Ga2NAs (R3m), +0.75% uniaxial strain along [1-100] / MACE-MPA-0 (machine-learned potential) / E<sub>strain</sub> 0.219 meV per atom / σ (uniaxial, tension positive) 0.546 GPa
Ga<sub>3</sub>Ni<sub>9</sub>C (P4/mmm), (001) plane strained biaxially by +0.75% / DFT (PBE) / E<sub>strain</sub> 0.664 meV per atom / ⟨σ<sub>∥</sub>⟩ (tension positive) 1.416 GPa
Ga<sub>3</sub>O<sub>4</sub> (Fd-3m), uniaxial strain ∥ [001]: +0.8% / MACE-MPA-0 (machine-learned potential) / E<sub>strain</sub> 0.231 meV per atom / σ (uniaxial, tension positive) 0.819 GPa
Sr2FeNiO6 (P4/mmm), +2.25% shear strain between [001] and [100] / MACE-MPA-0 (machine-learned potential) / E<sub>strain</sub> 1.487 meV per atom / τ<sub>shear</sub> 1.765 GPa
GaAlSc<sub>4</sub>N<sub>6</sub> (P4/nmm), (100) plane strained biaxially by +1.5% / DFT (PBEsol) / E<sub>strain</sub> 6.919 meV per atom / ⟨σ<sub>∥</sub>⟩ (tension positive) 7.058 GPa
ordered In<sub>0.5</sub>Ga<sub>0.5</sub>P<sub>0.5</sub>As<sub>0.5</sub> (Pmn2<sub>1</sub>), (001) plane strained biaxially by -1% / PET-MAD-S 1.6+D3(BJ) (machine-learned potential) / E<sub>strain</sub> 1.432 meV per atom / ⟨σ<sub>∥</sub>⟩ (tension positive) -0.975 GPa
barium manganese arsenide (I4/mmm), (001) plane strained biaxially by +1% / CHGNet 0.3.0 (machine-learned potential) / E<sub>strain</sub> 0.522 meV per atom / ⟨σ<sub>∥</sub>⟩ (tension positive) 0.349 GPa
Al<sub>2</sub>GaP<sub>3</sub> (I-4m2), +2% biaxial strain in (100), no Poisson relaxation / MACE-MPA-0 (machine-learned potential) / E<sub>strain</sub> 10.82 meV per atom / ⟨σ<sub>∥</sub>⟩ (tension positive) 4.022 GPa
α-silver antimony sulfide (C2/c), uniaxial strain ∥ [001]: -0.75% / MACE-MPA-0 (machine-learned potential) / E<sub>strain</sub> 0.134 meV per atom / σ (uniaxial, tension positive) -0.230 GPa
wurtzite LiF (P63mc), -2% biaxial strain in the (11-20) plane / DFT (PBEsol) / E<sub>strain</sub> 2.083 meV per atom / ⟨σ<sub>∥</sub>⟩ (tension positive) -1.175 GPa
CuPt (P4mm), uniaxial strain ∥ [100]: -3% / MEAM (force field) / E<sub>strain</sub> 6.492 meV per atom / σ (uniaxial, tension positive) -5.445 GPa
PtZrS<sub>4</sub> (P2/m), (100) plane strained biaxially by +1.6% / PBE+D3(BJ) / E<sub>strain</sub> 4.219 meV per atom / ⟨σ<sub>∥</sub>⟩ (tension positive) 2.169 GPa
SnSiGe2 (P-4m2), +3.6% uniaxial strain along [001] / GFN1-xTB (tight binding) / E<sub>strain</sub> 5.904 meV per atom / σ (uniaxial, tension positive) 2.131 GPa
wurtzite gallium(III) phosphide, uniaxial ε_[11-20] = +2.4%, ε<sub>⊥</sub> = 0 / rVV10 / E<sub>strain</sub> 5.245 meV per atom / σ (uniaxial, tension positive) 3.293 GPa
ordered GaTe<sub>0.5</sub>Se<sub>0.25</sub>S<sub>0.25</sub>, ultrathin sheet, +2.4% in-plane biaxial strain / DFT (LDA) / E<sub>strain</sub> 9.097 meV per atom / avg. in-plane σ<sub>2D</sub> (tension > 0) 1.951 N/m
MoSSe, ultrathin sheet, +0.75% in-plane uniaxial strain perpendicular to the shortest lattice vector / DFT (PBEsol) / E<sub>strain</sub> 0.546 meV per atom / in-plane uniaxial stress (+ tensile, − compressive) 0.905 N/m
ordered In<sub>0.5</sub>Ga<sub>0.5</sub>Se, ultrathin sheet, +2.4% in-plane biaxial strain / DFT (PBEsol) / E<sub>strain</sub> 8.230 meV per atom / avg. in-plane σ<sub>2D</sub> (tension > 0) 1.698 N/m
inverse perovskite InTi<sub>3</sub>N, uniaxial ε_[110] = +2.25%, ε<sub>⊥</sub> = 0 / SevenNet-0+D3(BJ) (machine-learned potential) / E<sub>strain</sub> 5.075 meV per atom / σ (uniaxial, tension positive) 4.939 GPa
NiCoMn<sub>2</sub> (P4/mmm), applied [100]–[001] shear of +2.4% / MEAM (force field) (remark: doubtful: it relaxed to a cell whose proportions differ from the given one's by over 8%) / E<sub>strain</sub> 1.847 meV per atom / τ<sub>shear</sub> 2.139 GPa
ordered Hf<sub>0.4</sub>Zr<sub>0.2</sub>Ti<sub>0.4</sub>N (Imm2), (100) plane strained biaxially by -0.8% / MACE-MPA-0 (machine-learned potential) / E<sub>strain</sub> 2.100 meV per atom / ⟨σ<sub>∥</sub>⟩ (tension positive) -3.840 GPa
zinc-blende InP (F-43m), +2% biaxial strain in the (001) plane, other dimensions held / DFT (PBE) / E<sub>strain</sub> 8.338 meV per atom / ⟨σ<sub>∥</sub>⟩ (tension positive) 2.408 GPa
ordered Ge<sub>0.125</sub>Si<sub>0.875</sub> (Pmm2), applied [100]–[010] shear of +4.5% / Tersoff (force field) / E<sub>strain</sub> 4.567 meV per atom / τ<sub>shear</sub> 1.595 GPa
Al<sub>2</sub>GaB<sub>2</sub>N<sub>5</sub> (R3m), uniaxial strain ∥ [0001]: -2.4% / DFT (PBE) / E<sub>strain</sub> 9.382 meV per atom / σ (uniaxial, tension positive) -13.76 GPa
ordered Sc<sub>0.75</sub>Al<sub>0.25</sub>N (P2<sub>1</sub>/m), (001) plane strained biaxially by -1.2% / PET-MAD-S 1.6 (machine-learned potential) / E<sub>strain</sub> 5.028 meV per atom / ⟨σ<sub>∥</sub>⟩ (tension positive) -6.504 GPa